Simulation summary

With r²SCAN + T-matrix and Boltzmann transport, we obtain for Pt on Ga's site in wurtzite GaN in P63mc (charge -1, 2 unpaired electrons, no free-carrier scattering, 1e20 defects/cm³, averaged over directions) (remark: this method missed its lab check on dopants that give free carriers; leaves out scattering by the defect's spin or reorientation) a lattice thermal conductivity at 300 K with defect scattering from the mass difference only of 110 W/m·K. With DFT-PBEsol, we obtain for the band of the O-H stretch of weakly hydrogen-bonded OH bonded to Si (the higher in wavenumber of 2 such; 2 modes per cell) at the reacting site before the step O-H* + Si(nPr)Cl3 → O-Si(nPr)Cl2* + HCl on low-cristobalite SiO₂(101) (single-silanol coverage: 4.9 nm⁻²) (1.6 nm² per periodic cell) (remark: such values missed their lab check in r2SCAN+rVV10) an intensity-weighted mean harmonic frequency of 3588 cm^-1. Calculations on the aqueous cleavage of the Si-Ge bond of Si(OH)3-Ge(GeH3)3 (a cluster model of SiGe) by HF (3 further explicit waters, etchant at 1 mol/L, associative path) with ωB97M-V/SMD//B3LYP-D4 (remark: this method missed its lab check; the change with temperature is unreliable; ωB97M-V's barriers for Ge and SiGe are far above those from measured etch rates) yield a Gibbs free energy of activation ΔG‡ at 80 °C for the greatest climb from the reactants or any previously reached minimum of 59.7 kJ mol⁻¹ and a lg(k/s⁻¹) per bond from Eyring theory at 80 °C and c(etchant) = 1 mol/L of 4.0. With r²SCAN on r²SCAN+rVV10 geometries, we obtain for a surface Ru atom (bonded to 2 H and 9 Ru, and to Si of the adsorbate; level with the adsorbate-free surface's top heavy atom) beside intact adsorbed SiH3 on H/Ru(0001) (1 ML, fcc hollow) (surface concentration Γ = 0.99 nm⁻²) (remark: a bond of the surface opens) a ground-state q_Bader(Ru) of 0.13 e and a Bader charge of Ru with the core hole (hole charge included) of -0.18 e. Calculations on perovskite SrTiO₃ with 1 Sr replaced by Ca and 1 Ti by Hf in a supercell of 8 formula units (1 SQS cell, unstressed, sp. gr. P1, a_pc ≤ b_pc ≤ c_pc, monodomain, 0 K, const. strain) with DFT (LDA) (remark: the same calculation in r2SCAN+rVV10 missed its lab check; the perovskite cell's tilts and polarity may come from its cation order; a very soft mode makes the permittivity uncertain along one axis; functionals disagree over twofold along one direction; the cell is polar, so this may be a frozen ferroelectric's response; omits the quantum motion that keeps real SrTiO3 non-polar) yield a lowest principal static dielectric constant of 100, an intermediate principal static dielectric constant of 179 and a max. principal static k-value of 750. Calculations on a surface Zn atom (bonded to 3 O, and to N of the adsorbate; 1.2 Å below the adsorbate-free surface's top heavy atom) beside the adsorbed product of the step O-H* + SnMe(NMe2)3 → O-SnMe(NMe2)2* + HNMe2 on hydroxylated wurtzite ZnO(0001), with 5.6 bridging OH per nm² (coverage 0.92 per nm²) with r²SCAN on r²SCAN+rVV10 geometries (remark: the slab has an unscreened polarization field; the product may have lower forms) yield a ground-state q_Bader(Zn) of 1.25 e and a Bader charge of Zn with the core hole (hole charge included) of 1.82 e. With B2GP-PLYP-D3(BJ)//ωB97X-D3(BJ), we obtain for the gas-phase dissociation LaEt2(OH) → LaEt2 + OH (remark: not checked against measurements) a bond dissociation energy at 0 K of 5.36 eV. Calculations on one impact of a neutral 25 eV Ne atom on dimerized Si(100) (2×1) with a single Cl chemisorbed on every dimer atom (0° incidence, line of flight 1.91 Å from Si located 1.2 Å under the top and 0.14 Å from Si located 2.5 Å under the top, surface temperature 0 K) with r²SCAN molecular dynamics (remark: the slab is thin for this impact; one trajectory, not a mean) yield an E_kin of the remaining atoms at the final time step (414 fs) of 4.23 eV, a change in potential energy ΔU at the end of the trajectory, t = 414 fs of 11.03 eV and a time-integrated power lost through damping to the surrounding solid at the end of the 414 fs trajectory of 9.36 eV. Calculations on interstitial H in amorphous In-Sn-Zn oxide (In:Sn:Zn = 3:1:2) (mean over sites) with DD-PBE0 (remark: a learned potential made the glass; not checked against measurements; leaves out levels buried in the valence band, so may be too shallow; some of its traps are shallow in r2SCAN, and may ionise in a larger cell) yield an occupied Kohn–Sham defect level relative to the CBM, q = -1, hydroxyl beside two trapped electrons of -1.36 eV. With rev-vdW-DF2//r²SCAN+rVV10, we obtain for the etch step ClF3(g) → Cl (on 3 Ni) + 3 F (each on 3 Ni) (ClF3 breaking its Cl-F bond) on bare Ni(111) (0.83 nm² cell) (remark: not checked against measurements) a ΔE from the separated reactants to the product of -8.22 eV. Calculations on Al₀.₇₅Sc₀.₂₅N, layered hexagonal, buckling suppressed by constraint, cation-site dopants Mg (2.08%) and Zr (2.08%) (fully relaxed, single Al₃₄Sc₁₂ZrMgN₄₈ SQS) with HSE06 on r²SCAN+rVV10 geometries (remark: not checked against measurements) yield a highest occupied level relative to that of the wurtzite phase, aligned at the anions of 1.22 eV and a ΔCBM vs. wurtzite, anion alignment of -0.44 eV. With DFT (r2SCAN), we obtain for an O atom (bonded to 3 In and 1 Ga; 2.49 Å from the defect) at an O vacancy (charge 0; the missing O was bonded to 2 In, 1 Ga and 1 Zn; nearest metals In at 1.7 Å, Ga at 1.8 Å, Zn at 2.2 Å, In at 2.4 Å and In at 3.4 Å) in amorphous In-Ga-Zn oxide (In:Ga:Zn = 3:2:1) (remark: not checked against measurements; a learned potential made the glass; with the core hole its sign may differ) an initial-state O 1s binding energy relative to the average for oxygen in the defect-free film of 0.28 eV and a change in the atom's initial-state O 1s binding energy on introducing the defect of 0.36 eV. Calculations on Zn on Cu's site in Cu2O in Pn-3m (net spin 0 μB at charge +1 and 1 μB at charge 0) with HISS (remark: this method missed its lab check) yield a (0/+) charge transition level above the VBM of 1.91 eV and a (0/+) charge transition level below the CBM of 0.94 eV. With r²SCAN+rVV10//rev-vdW-DF2, we obtain for AlH(CH₃)₂ on Al/Co-terminated CoAl(110) with 6.6 preadsorbed CH₃ per nm² (slab cell with a surface area of 0.91 nm²) (remark: the slab's lower magnetic state isn't used; a rough estimate, and no saddle) an energy barrier for the molecule to penetrate the adlayer, relative to the gas phase of 0.25 eV. Calculations on the product complex of the gas-phase ligand exchange Al(CH3CH(CH3)O)(CH3)2 + In(CH3)3 → Al(CH3)3 + In(CH3CH(CH3)O)(CH3)2 (spin singlet) with PW6B95-D3(BJ)//ωB97X-D3(BJ) (remark: not checked against measurements) yield an enthalpy at 298 K with respect to the infinitely separated reactants of -102.5 kJ mol⁻¹. Calculations on Li on Pb's site in PbZrO3 in Pbam (on the 4g site with 4 O neighbours at a mean 2.50 Å) with hybrid DFT (HSE06) yield a shortest Li–O bond length, q = +3 of 1.99 angstrom, a distance of the Li atom from the lattice site, charge +3 of 0.75 angstrom, a shortest Li–O bond length, q = -1 of 1.93 angstrom and a distance of the Li atom from the lattice site, charge -1 of 0.81 angstrom.